[r2SCAN+rVV10] C₈H₁₃NO₃ [P-1]: me* (DOS) = 4.5 m₀, effective density of states in the conduction band at room temperature = 2.4e+20 per cm³, E_CB2 − E_CB1 = 0.21 eV, mh = 6.7 m₀, mh* (DOS) = 7.5 m₀, VB effective density of states at room temperature = 5.1e+20 per cm³
[r2SCAN+rVV10] Ba₂ZrS₄ [P2₁/m]: effective mass of electrons = 0.75 m₀